According to optB86b-vdW, Heusler Mn2VGa has an a-axis lattice constant of 5.770 Å. In the lab, Mn2VGa (Fm-3m) shows a = 5.905 Å (L21, 298 K).
At the HSEsol level, orthorhombic GdFeO3 shows a static ε_r of 25.8.